Q: What does r2SCAN give for a near-interface Si dangling bond with three Si back-bonds at HfO2/Si(001) (0.7 Å into the Si from interface 2, the lower (001) face of Si against HfO2, total charge -1, reaction: Si-H + H in a bond of the channel → bare Si + H2) (remark: one path at one site in one model; only one step of a longer route, starting from an intermediate; the same calculation in HSE06 missed its lab check)?
A: The energy of the initial state relative to the neutral dangling bond alone, H2 in the gas and an electron at the conduction edge of Si is -0.74 eV and the energy of the transition state relative to the neutral dangling bond alone, H2 in the gas and an electron at the conduction edge of Si is 0.19 eV.

Q: What does optB88-vdW//rev-vdW-DF2 give for the dissociation CH3* → CH2* + H* on the mixed Al/Ir-terminated IrAl(110) surface precovered with 7.8 CH3 per nm² (surface cell area 1.02 nm²) (remark: the same calculation in rev-vdW-DF2 missed its lab check on clean surfaces' barriers)?
A: The activation barrier from the adsorbed reactant is 0.73 eV, the reverse activation barrier from the separately adsorbed products is 0.93 eV and the energy of the transition state less that on the clean surface, both relative to the gas is 1.29 eV.

Task: estimate the r2SCAN+rVV10 result for ferroelectric t-PbTiO3(001) (P4mm) between (001)-oriented platinum plates with no voltage across them (17 cation planes thick, ending in TiO2, fcc Pt strained to fit the film, abrupt single-domain model, with Al in place of all the outermost cations at its top interface, polarized toward the top interface, reached by spontaneous reversal from the opposite polarity) (remark: not checked against measurements; carriers spilled into the film in r2SCAN+rVV10, so barriers and fields reflect a pinned band edge, not the interface).
Answer: out-of-plane zero-field polarization of the structure in the film's middle 76.8 μC/cm² and electric displacement field in the film's middle 75.3 μC/cm²

Q: What does LDA on r2SCAN+rVV10 geometries give for a vacuum-separated ZrO2 (-111) slab containing 6 cation layers and constructed from the monoclinic structure (space group P21/c) (with 2 H2O taken up on each face, doped with 1 Ge for Zr per 44 Å² cell, dopants in the middle layers) (remark: not checked against measurements; sensitive to the arrangement of H)?
A: The magnitude of the change on doping in the vacuum-level step is 0.00 eV.